Computed values

| Formula | Symmetry | System | Functional | Remark | Result |
|---|---|---|---|---|---|
| cyclo[CH(SiI<sub>3</sub>)CHCHCHCH]* → cyclo[CH(SiI<sub>2</sub>)CHCHCHCH]* + I* on the Ni/Si-terminated NiSi(010) surface (axes b < a < c) | - | - | harmonic transition-state theory on RPBE//rev-vdW-DF2 | - | log10(k<sub>f</sub>/s⁻¹) at 200 °C 6.1; log10(k<sub>f</sub>/s⁻¹) at 300 °C 7.3; log10(k<sub>f</sub>/s⁻¹) at 400 °C 8.1; log10 of the reactive sticking coefficient at 300 °C -7.5 |
| monoclinic gallia | - | Be–Mg defect pair (Be<sub>Ga</sub>–Mg<sub>Ga</sub>), charge -1, spin 1/2, on the Ga site with 4 O at a mean 1.84 Å and the Ga site with 6 O at a mean 2.00 Å, about C1 symmetry, nucleus: Ga with 4 O at 1.83 to 1.86 Å, 3.53 Å from the atom with the most spin | DFT-HSE06 | the isotropic part lacks core polarization | ⁶⁹Ga principal hyperfine coupling constant (smallest in magnitude) -10.9 MHz; ⁶⁹Ga principal hyperfine coupling constant (second largest in magnitude) -11.9 MHz; largest-magnitude principal value of the ⁶⁹Ga hyperfine tensor -12.2 MHz |
| shorted FeCAP made of (001)-oriented Pca21 ZrO<sub>2</sub> and (111)-oriented, titanium-terminated TiN electrodes | - | 8 cation planes thick, rock-salt TiN strained to fit the film, abrupt single-domain model, polarization counted from cubic fluorite, with 1/2 O added for each outermost cation at its top interface, polarized toward the top interface | TASK on r²SCAN+rVV10 geometries | not checked against measurements | internal electric field along the film normal (positive along the polarization) -3.7 MV/cm |
| Ta<sub>4</sub>N<sub>5</sub> | I4/m | Bi at the Ta position (Bi<sub>Ta</sub>) | RPBE on r²SCAN geometries | not checked against measurements | solution energy of Bi relative to bulk Bi and bulk Ta 7.28 eV |